Calculated properties

ordered MgZr0.5Ti0.5O3 (space group R3) by DFT (PBEsol) => calculated energy band gap 3.29 eV
Hg2SSe (space group P-4m2), +1% uniaxial strain along [001], other dimensions held by PET-MAD-S 1.6 (machine-learned potential) => lowest Γ-point phonon frequency excluding acoustic modes (imaginary reported as negative) 24.55 cm-1
Sr2ZrMnO6 (space group P4/mmm) by DFT (PBEsol) => ρ 5.501 g/cm³, mean nearest-neighbour distance 2.092 Å, cell parameter a 4.010 Å, lattice constant c 7.836 Å, average Zr-site bond length (6 nearest neighbors) 2.033 Å
4H-ZnS (space group P63mc) by RPBE (remark: doubtful: it includes the strain energy of another functional's geometry) => formation energy per atom -0.75 eV per atom; vs lab value: ZnS (sphalerite, F-43m): formation enthalpy = -1.051 eV/atom (298 K)